In3GaSe2S2 (space group P3m1), +1.5% biaxial strain in the (0001) plane by LDA (remark: doubtful: it includes the strain energy of another functional's geometry) => strain energy per atom 9.711 meV per atom
V2Zn3O8 (space group No. 64), (100) plane strained biaxially by +1.6% by PBE => strain energy per atom 3.361 meV per atom, average in-plane stress (tensile positive) 3.114 GPa
C (space group No. 227), uniaxial [110] strain of -0.5% by r2SCAN+D3(BJ) => strain energy per atom 0.532 meV per atom, σ_uniaxial (tensile > 0) -6.111 GPa
Zr2HgCdS6 (space group No. 155), (0001) plane strained biaxially by -1.6% by PBEsol => strain energy per atom 5.375 meV per atom, average in-plane stress (tensile positive) -2.396 GPa
gamma-Si3N4, (001) plane strained biaxially by +0.75% by MACE-MPA-0 (machine-learned potential) => strain energy per atom 1.935 meV per atom, average in-plane stress (tensile positive) 4.805 GPa
MoGeSi (space group I4mm), -0.75% biaxial strain in the (001) plane by PET-OMat-S (machine-learned potential) => strain energy per atom 2.059 meV per atom, average in-plane stress (tensile positive) -3.073 GPa
AlCu2ScO4 (space group No. 12), +2.25% shear, axes [010] and [100] by PET-OMat-S (machine-learned potential) => strain energy per atom 0.462 meV per atom, shearing stress (τ) 0.596 GPa
In2NAs (space group No. 160), uniaxial [0001] strain of -2% by MACE-MPA-0 (machine-learned potential) => strain energy per atom 2.738 meV per atom, σ_uniaxial (tensile > 0) -1.922 GPa
TiHfSSe3 (space group No. 156), uniaxial [11-20] strain of +0.75% by PBE+D3(BJ) => strain energy per atom 0.383 meV per atom, σ_uniaxial (tensile > 0) 0.845 GPa
Ag2CO3 (space group No. 11), uniaxial [010] strain of -1.6% by PBEsol => strain energy per atom 0.983 meV per atom, σ_uniaxial (tensile > 0) -1.510 GPa
HgCdSTe (space group No. 156), -1.5% (0001) biaxial strain, out-of-plane dimension fixed by Stillinger-Weber (force field) => strain energy per atom 4.832 meV per atom, average in-plane stress (tensile positive) -1.809 GPa
ZrSi2O6 (space group No. 5), uniaxial [100] strain of +1% by PBE => strain energy per atom 0.312 meV per atom, σ_uniaxial (tensile > 0) 0.734 GPa
SnZrGe2Si2N8 (space group Pm), +3% biaxial strain in the (010) plane by PBE => strain energy per atom 24.83 meV per atom, average in-plane stress (tensile positive) 9.650 GPa
LiBe2SiGe (space group P4/nmm), -1% biaxial strain in the (001) plane by LDA => strain energy per atom 1.642 meV per atom, average in-plane stress (tensile positive) -1.916 GPa
ordered HgS0.5Se0.5 (space group No. 156), (0001) plane strained biaxially by -0.75% by PET-OMat-S (machine-learned potential) => strain energy per atom 0.772 meV per atom, average in-plane stress (tensile positive) -0.565 GPa
NaLaTi2O6 (space group Amm2), -1.2% biaxial strain in the (010) plane by SevenNet-0+D3(BJ) (machine-learned potential) => strain energy per atom 3.392 meV per atom, average in-plane stress (tensile positive) -3.974 GPa
CdI2-type HfS2, (0001) plane strained biaxially by -2.4% by PBE+D3(BJ) => strain energy per atom 14.29 meV per atom, average in-plane stress (tensile positive) -4.500 GPa
InGa2AlSb4 (space group R3m), -1% uniaxial strain along [11-20] by PBEsol => strain energy per atom 0.671 meV per atom, σ_uniaxial (tensile > 0) -0.704 GPa
HfTiN2 (space group P4/mmm), +1.6% uniaxial strain along [110] by PET-OMat-S (machine-learned potential) => strain energy per atom 3.696 meV per atom, σ_uniaxial (tensile > 0) 6.734 GPa
MgCdPI (space group P3m1), +1% biaxial strain in the (0001) plane, other dimensions held by r2SCAN+D3(BJ) => strain energy per atom 2.004 meV per atom, average in-plane stress (tensile positive) 1.051 GPa
B3 ZnO, +5.4% shear, axes [001] and [110] by MACE-MPA-0 (machine-learned potential) => strain energy per atom 7.425 meV per atom, shearing stress (τ) 3.572 GPa
cubic TiSrO3, uniaxial [111] strain of +1.2% by PBE+U => strain energy per atom 1.396 meV per atom, σ_uniaxial (tensile > 0) 3.104 GPa
AlGa3In2As6 (space group No. 8), uniaxial [100] strain of +2% by PET-OMat-S (machine-learned potential) => strain energy per atom 3.074 meV per atom, σ_uniaxial (tensile > 0) 1.925 GPa
Ge2SiN4 (space group Pm), +2% biaxial strain in the (001) plane by SevenNet-l3i5+D3(BJ) (machine-learned potential) => strain energy per atom 9.606 meV per atom, average in-plane stress (tensile positive) 6.439 GPa